First-principles data

With the study of doping limits (r2SCAN, against HSE06's band edges), we obtain for ErZnAsO in No. 129 an n-type doping limit below the conduction band minimum of 0.91 eV and an E_pin(p-type) − E_VBM of -0.64 eV.